Simulation summary

hybrid DFT (HSE06) gives the (001) surface of YGaF6 [Fm-3m] (4.1 Å film) an ionization potential of 9.7 eV. SOGGA gives the (100) surface of CoNiRu [C2/m, No. 12] (10.5 Å slab) a calculated band-gap energy of 0.0 eV. rev-vdW-DF2 gives the (010) surface of AgBiSe$_3$Sr [P2$_1$/m, No. 11] (10.4 Å slab) a calculated smallest direct gap of 1.430 eV. PBEsol+SOC gives Al$_3$CrO$_8$Zn$_2$ [R$\bar{3}$m, No. 166] a maximum local spin moment of 2.800 μB and a magnitude of the largest atomic orbital magnetic moment of 0.031 μB. DFT (r2SCAN) predicts that a neutral vacant Se site (VSe) (site 6 of 6) in a sheet of Co$_2$PdSe$_{12}$Ta$_4$ (38-site supercell) has an ionization potential of 5.3 eV. HSE12s gives a Ta-on-Nb substitution (TaNb) in MoNb$_2$Ni [P4/mmm, No. 123] (1/16 substitution) a DOS within ~0.4 eV of E$_F$ of 0.614 states/eV per atom. DFT (r2SCAN) gives Al substituting for Mn in MnF2 [Pbcn] (1 in 8) (remark: doubtful: the moment doesn't fit the electron count, so bands are partly filled on this k-mesh) a calculated widest band gap in the vicinity of the Fermi level of 2.686 eV and a calculated ε(lowest unoccupied) − ε(highest occupied) of 0.000 eV. In the lab, undoped MnF2 (rutile, P42/mnm) shows a band gap of 9.0 eV. r²SCAN+rVV10 predicts that a Cu-on-Pd substitution (CuPd) in δ-Al$_3$Pd$_2$ (1/18 substitution) has a DOS within ~0.4 eV of E$_F$ of 0.220 states/eV per atom.